Task: estimate the HSE12 result for Mn incorporated on the Nb sublattice in fergusonite lutetium niobate in C2/c, no. 15 (25% Mn).
Answer: calculated widest gap near the Fermi level 3.852 eV, calculated gap between filled and empty levels 3.852 eV, net spin moment of the cell 2 μB and largest spin moment on one atom 1.937 μB

Task: estimate the r2SCAN result for the (101̄0) face of PdCrAs in P6̄2m, no. 189 (16.8 Å film).
Answer: surface energy 1.02 J/m²

Task: estimate the r²SCAN+SOC result for Al incorporated on the Ti sublattice in MoSi2-type PdTi₂ (1 in 18).
Answer: density of states within about 0.4 eV of the Fermi level 0.731 states/eV per atom

Q: What does PBEsol give for the neutral Pt vacancy (site 2 of 3) in Zn₆AgPt₅ in Cmmm, no. 65 (36-atom cell, from the pure elements)?
A: The formation energy is 1.59 eV.

Q: What does BEEF-vdW give for Sn₈La₂Mg in P4/mmm, no. 123?
A: The density of states within about 0.4 eV of the Fermi level is 0.563 states/eV per atom.

Task: estimate the PBEsol result for the (110) surface of Zr2Ti2VN5 in I4mm (6.5 Å film).
Answer: calculated band gap 0.00 eV

Q: What does MACE-MPA-0 (machine-learned potential) give for InAgSeSO₈ in Cm, no. 8?
A: The formation energy is -1.19 eV per atom.

Task: estimate the PBEsol result for Al₄CoRu₃ in P4/mmm, no. 123.
Answer: density of states within about 0.4 eV of the Fermi level 0.695 states/eV per atom

Q: What does r²SCAN+SOC give for a neutral H interstitial defect in Ir₃TiLa₂Si₄ in P4̄m2, no. 115 (30-atom cell, from the pure elements) (remark: doubtful: it includes the strain energy of another functional's geometry)?
A: The formation energy is 0.08 eV.

Task: estimate the HSE06 result for Re incorporated on the Nb sublattice in Al₂Nb₃C in P4₁32, no. 213 (1 in 12).
Answer: calculated gap between filled and empty levels 0.000 eV

Q: What does HSE06 give for the (110) face of AuSr₂Sb in Fm3̄m, no. 225 (13.7 Å film)?
A: The calculated smallest direct gap is 0.634 eV.

Q: What does LDA give for the (100) surface of Co7Cu in Imm2 (3.7 Å film)?
A: The calculated band gap is 0.00 eV.